First-principles data

compound, space group, case, method, remark, result, measured
AsBaSb, "P3m1, No. 156", "(11-20) surface plane, 7.2 Å thick layer", r2SCAN, -, surface energy σ 0.33 J/m^2, -
ordered Zn0.1Cd0.1Hg0.8S0.4Se0.6, "C222, No. 21", -, SCAN+rVV10, doubtful: it includes the strain energy of another functional's geometry, E_f -0.31 eV atom⁻¹, -
B1 PbS, -, "Mo dopant on a Pb site, 1-in-16 replacement", r2SCAN, -, cell parameter a 5.932 angstrom; average distance from the dopant site to its 6 nearest neighbors 2.621 angstrom; atomic volume change ΔΩ/Ω0 -2.068 %, -
ordered CdGeP0.5As0.5Bi, "C2, No. 5", -, r2SCAN, -, average DOS within approximately ±0.4 eV of the Fermi level 0.083 states/eV per atom, -
Ir3Ni2Pt2RuSi8, "Cm, No. 8", -, PBEsol, -, "average DOS within approximately ±0.4 eV of the Fermi level 0.321 states/eV per atom; E_mix (ref. Ir2PtNiSi4 and Ru2PtNiSi4, both Amm2) -6.334 meV per atom", -
ZrTi2Co2Si3, Cmcm, -, r2SCAN+rVV10, doubtful: it includes the strain energy of another functional's geometry, "E_mix (ref. Zr3Co2Si3 and Ti3Co2Si3, both Cmcm) 11.41 meV per atom", -
BMg3N3, "P4/mmm, No. 123", "Sb dopant on a Mg site (5-fold site), 1-in-24 replacement", r2SCAN+rVV10, doubtful, net spin magnetization integrated over the cell 0.115 μ_B; largest local magnetic moment (spin contribution) 0.003 μ_B, -
half-Heusler RhScTe, -, -, PBEsol, -, calculated energy gap 0.53 eV, -
N4NbW2Zr, "P-6m2, No. 187", "neutral N vacancy (next to 3 W and 3 Zr), 32-atom cell, chemical potentials of the pure elements", r2SCAN+SOC, -, formation energy E_f 1.88 eV, -
GeS2, "P42/nmc, No. 137", "Ru dopant on a Ge site, 1-in-8 replacement", PBEsol+SOC, "doubtful: the moment doesn't fit the electron count, so bands are partly filled on this k-mesh", calculated electronic gap between occupied and empty levels 0.000 eV, -
Ag2BaGaGe, "P4/nmm, No. 129", -, HSE06, doubtful, average DOS within approximately ±0.2 eV of the Fermi level 0.410 states/eV per atom, -
In4S5Br, -, "sheet, close pair", HSE06, -, calculated largest Eg near the Fermi energy 1.366 eV; calculated electronic gap between occupied and empty levels 1.298 eV, -
CaS4Sn2, "Ama2, No. 40", "neutral S vacancy (2-fold site), 28 atoms/cell", RS-DDH, -, calculated largest Eg near the Fermi energy 2.088 eV; calculated electronic gap between occupied and empty levels 2.088 eV, -
GePdS2Se, "C2/m, No. 12", -, r2SCAN+rVV10, -, hole effective mass (harmonic mean over directions) 1.359 m_0, -
CsH2I, "Pmmn, No. 59", -, r2SCAN, -, effective mass of electrons 1.17 m_0, -
CaF6Pt, "R-3, No. 148", "Cd dopant on a Ca site, 1-in-4 replacement", PBEsol, -, substitution energy E_sub 5.50 eV, -
AsNb4Ni, "P4/mcc, No. 124", "(101) surface plane, 5.8 Å thick layer", PBEsol, -, surface energy σ 2.29 J/m^2, -
AsRhZr, "F-43m, No. 216", -, HSE06, -, calculated largest Eg near the Fermi energy 1.744 eV; calculated electronic gap between occupied and empty levels 1.744 eV, -
Pd2Si, "P31m, No. 157", -, N12-SX, -, average DOS within approximately ±0.4 eV of the Fermi level 0.150 states/eV per atom, -
BaMnO3, "R3m, No. 160", "neutral O vacancy (site 1 of 3), 30 atoms/cell", optB88-vdW, -, net spin magnetization integrated over the cell 6 μ_B; largest local magnetic moment (spin contribution) 3.214 μ_B, -
Ga5PtSc3, "P-62m, No. 189", "neutral Ga-on-Sc antisite, 27 atoms/cell", HSE06, -, average DOS within approximately ±0.4 eV of the Fermi level 0.209 states/eV per atom, -
As4Ga2Sr3, "C2/c, No. 15", -, HSE06, -, E_f -1.01 eV atom⁻¹, -
AsDyO4, "I41/amd, No. 141", -, HSE06, -, largest local magnetic moment (spin contribution) 4.940 μ_B, -
B2 CsH, -, "(110) surface plane, 7.9 Å thick layer", vdW-DF-C09, "doubtful: the pseudopotential, basis or grid may have caused an error", calculated energy gap 2.42 eV, CsH (Fm-3m): band gap 4.4 eV (at zero pressure)